DFT results

## Al6 Ti1 W2 [C222, No. 21], 3 GPa
DFT (PBEsol) results
near-Fermi-level density of states (DOS, window half-width ≈ 0.2 eV): 0.783 states/eV per atom

## C2 Hg1 N2 Se2 [C2/m, No. 12]
r²SCAN+D4 results
formation energy: 0.34 eV per atom

## Al4 As4 P1 Sb1 [Imm2, No. 44]
DFT (PBEsol) results
lowest zone-centre optic mode frequency (negative when imaginary): -36.63 1/cm

## C22H24S2 [P-1, No. 2], 2 GPa
HSE06+D3 results
conduction-band effective mass: 4.26 m₀